Formula & Case & Theory & Remark & Result \\
\hline
Ru(0001) with a terrace F density of 4.0 per nm² & etch step *RuOF2 + *F → RuOF3(g) (the Ru is an adatom, and takes F from the terrace), 1.01 nm² surface cell & r2SCAN+rVV10 & other bonds change too; the open-shell product is less sure & zero-point correction to the reaction energy (to the separated products) -0.03 eV \\
otherwise H-terminated Si(001)-(2×1) & reaction BCl3(g) → BCl2* + Cl* (dissociative adsorption) at the two atoms of one dimer (bare Ge and bare Ge), 2.36 nm² surface cell & r2SCAN+rVV10 & - & zero-point correction to the reaction energy (from the separated reactants to the product) 0.02 eV \\
otherwise clean Si(001)-2×1, strained by +3.0% in its plane & reaction Cl* + H* → HCl(g) (recombinative desorption) at neighbouring atoms of two dimers in one row (Si-Cl and Si-H), 2.51 nm² cell & r2SCAN+rVV10 & a bare dimer is flat rather than buckled in some state; on this stretched face a flat dimer may be lower & zero-point correction to the reaction energy (to the separated products) -0.08 eV \\
amorphous SiO$_2$ with 4.1 OH/nm² & reaction O-H* + O-W(NtBu)2(NMe2)* → (O)2W(NtBu)2* + HNMe2 (later ligand exchange; following O-H* + W(NtBu)2(NMe2)2 → O-W(NtBu)2(NMe2)* + HNMe2; the grafted W is bonded to one O of the surface), 1.45 nm² surface cell & r2SCAN+rVV10 & may be largely strain; one patch of a glass that a learned potential made & zero-point correction to the reaction energy (to the separated products) -0.03 eV \\
otherwise hydrogen-terminated 4H-SiC(0001) surface with steps one bilayer high & reaction C2H2(g) → C2H2* (addition to dangling bonds; one C atom bonds to each site) at an atom of a step's edge and the lower terrace's nearest (bare C and bare Si), 2.62 nm² surface cell & r2SCAN+rVV10 & - & zero-point correction to the reaction energy (from the separated reactants to the product) 0.19 eV \\
(100) germanium with a 2×1 dimer reconstruction and every dimer atom singly H-terminated & etch step (*Ge)GeF3 + HF(g) + H2O(g) → *GeH + GeF4(g) + H2O(g) (HF breaking the last Ge-Ge back bond, with H2O as the proton's relay; once the site has reacted with 2 HF), 1.28 nm² surface cell & r2SCAN+rVV10 & may include the relief of strain in an etched pit & zero-point correction to the reaction energy (from the separated reactants to the separated products) 0.00 eV \\
(0001) surface of β-Si$_3$N$_4$ terminated by NH$_2$ (6.0 nm⁻²) and NH (6.0 nm⁻²) & etch step (*N)2(*NH)Zr(NH2) + HF(g) → (*N)2(*NH)ZrF + NH3(g) (HF replacing NH2; Zr in place of the reacting Si atom; the site also has a dative bond to *NH), 1.50 nm² surface cell & r2SCAN+rVV10 & - & zero-point correction to the reaction energy (from the separated reactants to the separated products) 0.07 eV \\